Simulation summary

crystal & space group & theory & ρ$_{calc}$ [g/cc] & decomposition energy ΔE$_d$ (compound minus competing phases) [meV atom⁻¹] & cohesive energy of the solid [eV/atom] \\
\hline
α-BaZn$_2$As$_2$ & Pnma & r²SCAN+rVV10 & 6.09 & -121 & 3.19 \\